Calculated properties

We ran r²SCAN+rVV10 on the reaction Mo(NMe2)4 → C8H23MoN4* + H* (by C-H scission; Mo(NMe2)4 = tetrakis(dimethylamido)molybdenum) at a full inhibitor layer of acetylacetone (enol) (bound by Hacac → C5H7O2* + ½ H2; 2.7 per nm²), less one molecule per cell, on pristine W(110) (surface cell area 1.48 nm²) (remark: an unconfirmed saddle) and found that its Bader charge of the reacting W atom at the transition state is 0.22 e, its Bader charge of the reacting C atom at the transition state is 0.16 e and its Bader charge of the reacting H atom at the transition state is -0.18 e.